First-principles data

Compound; Space group; Functional; Result
intermetallic PdAuAgIn; P42/mmc; WC; formation enthalpy -0.28 eV/atom
intermetallic SrMgAu5; I-4m2; r2SCAN+D4; atomic volume 19.9 Å³ per atom